{"compound": "ScPtGa", "space_group": "P-6m2", "system": "Mg on the Sc site, 1 in 12", "method": "DFT-HSE06", "remark": "doubtful", "substitution energy [eV]": 1.35}
{"compound": "A15 Nb3Si", "space_group": "Pm-3n", "system": "Pd on the Nb site, 1 in 24", "method": "PET-OMAD-S (machine-learned potential)", "substitution energy [eV]": -0.15}
{"compound": "Zr2Fe2In", "space_group": "P4/mbm", "system": "Ta substituting for Zr, 1 in 12", "method": "DFT-r2SCAN", "substitution energy [eV]": 0.85}
{"compound": "CsKNa2Te2", "space_group": "P4mm", "system": "Br substituting for Te (site 2 of 2), 1 in 8", "method": "DFT (LDA)", "remark": "doubtful: it includes the strain energy of another functional's geometry", "substitution energy [eV]": -0.10}
{"compound": "Cu4Zn8Sn", "space_group": "C2/m", "system": "Al on the Zn site (14-fold site), 1 in 16", "method": "r2SCAN+SOC", "substitution energy [eV]": -0.09}
{"compound": "V4MoCr3", "space_group": "Pmmm", "system": "Co on the Cr site (14-fold site), 1 in 12", "method": "vdW-DF2", "remark": "doubtful: it includes the strain energy of another functional's geometry", "substitution energy [eV]": -0.47}
{"compound": "titania-II", "space_group": "Pbcn", "system": "Ir on the Ti site, 1 in 8", "method": "MACE-MPA-0 (machine-learned potential)", "substitution energy [eV]": 7.45}
{"compound": "Sc4SbS3", "space_group": "P63/mmc", "system": "Pb substituting for Sb, 1 in 6", "method": "DFT (LDA)", "remark": "doubtful: it includes the strain energy of another functional's geometry", "substitution energy [eV]": 1.03}
{"compound": "NbVP", "space_group": "P31m", "system": "W on the vanadium site, 1 in 9", "method": "DFT (LDA)", "remark": "doubtful: it includes the strain energy of another functional's geometry", "substitution energy [eV]": 1.02}
{"compound": "UO3 (uranyl oxide)", "space_group": "P2_12_12_1", "system": "H on the O site (site 1 of 3), 1 in 24", "method": "DFT-HSE06", "remark": "doubtful: it includes the strain energy of another functional's geometry", "substitution energy [eV]": 3.56}
{"compound": "In3Ga3P2As4", "space_group": "P1", "system": "S on the As site (site 3 of 4), 1 in 8", "method": "r2SCAN+D3(BJ)", "remark": "doubtful", "substitution energy [eV]": -0.14}
{"compound": "Cs2KMoF6", "space_group": "Fm-3m", "system": "Ra on the Cs site, 1 in 6", "method": "DFT-r2SCAN", "substitution energy [eV]": 0.92}
{"compound": "Ag2GeSbS4", "space_group": "Pmn2_1", "system": "As on the S site (site 2 of 3), 1 in 16", "method": "SOGGA", "remark": "doubtful: it includes the strain energy of another functional's geometry", "substitution energy [eV]": 0.80}
{"compound": "TaNbMoAl9", "space_group": "Fmm2", "system": "Ge substituting for Al (next to 8 Al, 2 Nb and 2 Ta), 1 in 27", "method": "DFT-HSE06", "substitution energy [eV]": 1.07}
{"compound": "TiNbMo2", "space_group": "P4/mmm", "system": "Pb on the Mo site, 1 in 16", "method": "DFT-PBEsol", "remark": "doubtful", "substitution energy [eV]": 0.42}
{"compound": "Au2Sb", "space_group": "P6_3/mmc", "system": "Si on the Sb site, 1 in 8", "method": "DFT-HSE06", "substitution energy [eV]": 0.51}